Simulation summary

Task: estimate the DFT-PBE result for the (100) surface of HgLiTe (space group Pnma) (7.8 Å film).
Answer: VBM depth below vacuum 4.31 eV

Q: What does HSE06@PBE give for a nanosheet of SnO2 (space group P-3m1) (2-layer stack)?
A: The VBM depth below vacuum is 9.61 eV.
Experimentally, SnO2 (P42/mnm) has an ionisation energy of 7.9 eV.

Task: estimate the DFT-PBEsol result for the (11-20) surface of CuPt-ordered InGaP2 (space group R3m) (8.1 Å film).
Answer: VBM depth below vacuum 5.30 eV

Task: estimate the SCAN result for a (110) slab of zinc-blende AlSb (4.4 Å thick).
Answer: VBM depth below vacuum 5.33 eV
As measured, it has an ionisation energy of 5.22 eV (single crystal, (110) face, 2e+17 carriers per cm³, 300 K, p-type, photoemission threshold).

Q: What does PW91 give for a nanosheet of Hf3ZrSSe7 (space group Cm) (thickness 1 layer)?
A: The VBM depth below vacuum is 5.54 eV.

Q: What does DFT-PBEsol give for the (001) surface of rock-salt BaSe (space group Fm-3m) (9.9 Å film)?
A: The VBM depth below vacuum is 4.25 eV.
Experimentally, BaSe (cubic, Fm-3m) has an ionisation energy of 4.7 eV (298 K, photoelectric threshold).

Q: What does DFT (r2SCAN) give for a (100) slab of Li3PS4 (space group I-42m) (14.0 Å thick)?
A: The VBM depth below vacuum is 6.04 eV.

Task: estimate the DFT-PBE result for a (11-20) slab of InGaAsSb (space group R3m) (4.4 Å thick).
Answer: VBM depth below vacuum 4.99 eV